DFT-LDA predicts that C4H9PO4Se (Pc) has a conduction-band effective mass of 3.16 m0. optB88-vdW gives C$_{10}$H$_6$O$_6$ (No. 15) (under an applied pressure of 6 GPa) a conduction-band effective mass of 2.01 m0. r2SCAN meta-GGA gives CsNaPdSi2 (P-6m2) a conduction-band effective mass of 0.34 m0. r2SCAN meta-GGA predicts that BaSr2ZnTe4 (P2/m) has a conduction-band effective mass of 0.16 m0. HSE06 hybrid DFT predicts that silver tetracyanoborate (No. 215) (under an applied pressure of 3 GPa) has a conduction-band effective mass of 2.52 m0. r2SCAN+rVV10 predicts that CaB$_2$F$_8$ (No. 164) ((0001)-plane biaxial strain: +1.6%, cell clamped out of plane) has a conduction-band effective mass of 0.82 m0. DFT (PBEsol) gives Ge$_4$SeTe$_3$ (No. 6) (remark: doubtful: the gap is so narrow that the bands may be inverted) a conduction-band effective mass of 0.22 m0. r2SCAN+rVV10 gives Cd$_2$PbSnBr$_4$I$_4$ (No. 2) (ε$_{biax}$ = +2.25% in the (100) plane) a conduction-band effective mass of 0.38 m0. HSE06 hybrid DFT predicts that ZnLiNaO$_2$ (No. 156) (-1.2% uniaxial strain parallel to [0001]) has a conduction-band effective mass of 0.32 m0. PBEsol+D3(BJ) predicts that K$_4$Cs$_2$I$_5$Br (No. 38) (sheared by +5.4% between the [001] and [010] axes) has a conduction-band effective mass of 0.36 m0. DFT (PBEsol) gives Na$_2$SrS$_2$ (No. 164) a conduction-band effective mass of 0.27 m0. DFT (PBEsol) predicts that Al$_2$GaIn$_3$Sb$_5$P (No. 8) (in the In$_3$GaAl$_2$As$_5$P lattice) (remark: doubtful: this method may have relaxed the cell to another structure than the given one) has a conduction-band effective mass of 0.26 m0. r2SCAN+rVV10 predicts that SnGe6Se3Te4 (R3m) (+1.5% biaxial strain in the (0001) plane, other dimensions held) (remark: doubtful: the result may have an error that comes from the set-up or the analysis) has a conduction-band effective mass of 0.28 m0. HSE06+D3(BJ) predicts that C$_7$H$_3$F$_2$N (No. 11) (under an applied pressure of 1 GPa) has a conduction-band effective mass of 2.12 m0. rVV10 gives C$_2$H$_8$ClN$_5$O (No. 2) (-1.5% uniaxial strain parallel to [001]) (remark: doubtful) a conduction-band effective mass of 4.09 m0. DFT (PBEsol) predicts that Cu$_{2}$CdTiTe$_{4}$ (I-42m, no. 121) has a conduction-band effective mass of 0.73 m0. r2SCAN+rVV10 gives MgSnSeTe (No. 186) (remark: doubtful) a conduction-band effective mass of 0.43 m0. HSE06 hybrid DFT predicts that YCuSe2 (C2/m) (remark: doubtful) has a conduction-band effective mass of 0.79 m0. DFT (PBEsol) predicts that PbLa$_2$MgO$_6$ (No. 148) has a conduction-band effective mass of 0.79 m0. DFT (PBEsol) predicts that TiAl$_2$BaO$_6$ (No. 123) (in the BaAl$_2$HfO$_6$ lattice) has a conduction-band effective mass of 0.93 m0. TASK gives Te2Se (P63mc) (+3% uniaxial strain along [0001]) a conduction-band effective mass of 0.18 m0. GLLB-SC predicts that Si$_2$CN$_4$ (No. 41) (ε$_{biax}$ = -3% in the (010) plane) has a conduction-band effective mass of 1.04 m0. HSE06+D3 gives GaSCl (No. 38) ((001)-plane biaxial strain: +1.5%, cell clamped out of plane) a conduction-band effective mass of 0.34 m0. r2SCAN meta-GGA gives Al$_5$Sb$_3$Se$_3$ (No. 25) (+2.4% strain along [010], no Poisson relaxation) a conduction-band effective mass of 0.23 m0. DFT-LDA predicts that Na2Ga2SeTe3 (Fmm2) (+2.4% biaxial strain in the (010) plane, other dimensions held) has a conduction-band effective mass of 0.24 m0. r2SCAN meta-GGA gives Al$_6$Si$_5$ (No. 167) (in the Al$_6$Ge$_5$ lattice) a conduction-band effective mass of 0.27 m0. AK13 predicts that BeMg3S4 (P-43m) (remark: doubtful) has a conduction-band effective mass of 0.56 m0. r2SCAN meta-GGA predicts that calcite-type ferric borate (+2% strain along [0001], no Poisson relaxation) (remark: doubtful) has a conduction-band effective mass of 3.77 m0. DFT (PBEsol) gives FeCuBr$_2$I$_2$ (No. 1) ((010)-plane biaxial strain: +2%, cell clamped out of plane) a conduction-band effective mass of 3.24 m0. SCAN predicts that Ga$_2$BaSe$_4$ (No. 66) has a conduction-band effective mass of 0.38 m0. TASK gives kesterite CZGS (No. 82) (remark: doubtful) a conduction-band effective mass of 0.27 m0. DFT (PBEsol) predicts that Cd$_2$Cu$_2$Ba$_2$O$_5$ (No. 12) has a conduction-band effective mass of 0.55 m0.